According to r2SCAN+rVV10 with HSE06 band edges, Pnma SrGd2O4(001) on Fd-3m Ge(110), fit 2 (remark: 4f levels left out) has a valence band offset of SrGd2O4 with respect to Ge of -3.68 eV and a conduction band offset of SrGd2O4 with respect to Ge of 0.735 eV.
According to r2SCAN+rVV10 with HSE06 band edges, a cation-ordered rock-salt Li3NbO4(100)/c-BN(100) stack has a valence band offset of Li3NbO4 with respect to BN of -2.76 eV and a conduction band offset of Li3NbO4 with respect to BN of -3.06 eV.